DFT results

Compound  Space group  Case  expt.  Functional  Remark  Result
PbAs2O6  P-31m  -  -  r2SCAN  -  conduction-band effective mass 0.40 m_0
Si: the Si(001) surface with 1 B, 1 P and 3 H added, and 1 Si removed, structure 4639b2  -  -  -  Ours   (PBEsol)  -  energy relative to the starting structure -0.19 eV
LiHg3  P63/mmc  -  formation enthalpy = -26.8 kcal/mol  r2SCAN  -  formation energy per atom -0.20 eV atom⁻¹
SmHo2Ni2  C2/m  -  -  r2SCAN  4f moments left out  total magnetic moment per atom 0.06 μB per atom
LiLa2MnO6  R-3  -  -  r2SCAN+U  -  average volume per atom 11.4 Å³ per atom
Ru: the Ru(0001) surface with 4 N added, structure 0aeb0f  -  -  -  Ours   (PBEsol)  -  energy relative to the starting structure -0.89 eV
olivine-type Ca2SiS4  -  -  -  an estimate of Eu²⁺'s light (r2SCAN+U ΔSCF and a learned potential's force constants)  -  estimated Eu²⁺ Stokes shift 0.34 eV; estimated FWHM of the Eu²⁺ emission band at 300 K 232 meV
fluorite-type LaH2  Fm-3m  (111) surface  -  PBE  -  E_surf 0.61 J/m^2
CuTcO4  P-43m  -  -  r2SCAN  -  total magnetic moment per atom 0.00 μB per atom
GaSb–AlSb alloy (40% AlSb) doped with Ge to 10^18.6 cm⁻³, grown at 450 °C, anion share 0 and a hydrogen partial pressure of 10^−3 bar, with a post-growth anneal at 350 °C  -  -  -  VASP (PBEsol with hybrid band edges)  in holes, at the solubility limit  doping limit in cm⁻³ (log10) 19.51
In2O3: In2O3 with 1 Al, 1 N and 2 H added, and 1 In removed, in charge state −1, structure a162a1  -  -  -  Ours   (PBEsol)  -  energy relative to the starting structure -3.30 eV
three-coordinated fluorine in 2.4-nm-thick HfO2 on top of 1-nm-thick SiO2 with a dipole potential step of +0.2 V  -  -  -  Ours   (r2SCAN, Freysoldt)  -  E_bind 0.000 eV; log10 of the threshold voltage shift in mV -1.19; log10 of the gate leakage current density in A/cm² -2.66; log₁₀ of the random telegraph signal (RTS) noise in µV 1.96